Simulation summary

formula  space group  theory  result
Pd3Au2Sn2  #166  r2SCAN  ρλ product along the least favorable axis 13.8 ×10⁻¹⁶ Ω m²
Y3Mg2Pt3  P63/mcm  r2SCAN  real part of the relative permittivity at 633 nm -7.0; imaginary part of the relative permittivity at 633 nm 16
Y2CuAg  Amm2  r2SCAN  ρλ product along the least favorable axis 18.1 ×10⁻¹⁶ Ω m²
Mn3Pd2Pt3  Cmmm  r2SCAN  ρλ product along the least favorable axis 16.7 ×10⁻¹⁶ Ω m²; current spin polarization 33 %
Au2InSnBi  #12  r2SCAN+rVV10  electronic density of states at the Fermi level N(EF) 0.39 per eV per atom
Rb2LiMnH6  P-3m1  r2SCAN  main component Vzz of the EFG tensor at Rb 3.73 ×10²¹ V/m²; electric field gradient asymmetry η at the rubidium nucleus 0.00; Rb quadrupolar coupling constant CQ (absolute value) 12.0 MHz; highest pure quadrupole resonance frequency of rubidium 6.01 MHz; main component Vzz of the EFG tensor at Li -0.33 ×10²¹ V/m²; electric field gradient asymmetry η at the lithium nucleus 0.00
Sc5CuAg4  #123  r2SCAN  real part of the relative permittivity at 633 nm -2.3; imaginary part of the relative permittivity at 633 nm 6.5
ilmenite-type LiAsO3  R-3  r2SCAN  m*_DOS (electrons) 0.56 m_e; effective density of states at the conduction band edge at 300 K 1.1e+19 cm^-3; energy offset of the second conduction band from the first 1.88 eV; valence-band hole effective mass 5.0 m_e; hole DOS effective mass 15 m_e; hole effective density of states (Nv) at 300 K 1.5e+21 cm^-3